| Compound | Symmetry | Functional | Remark | Maximum zone-center phonon frequency (no LO-TO splitting) [cm⁻¹] |
|---|---|---|---|---|
| LuO4Sr | Cm | MACE-MPA-0 (machine-learned potential) | without LO-TO splitting | 857 |
| Pt2NiAl | P4/mmm | HSE06 | without LO-TO splitting | 277 |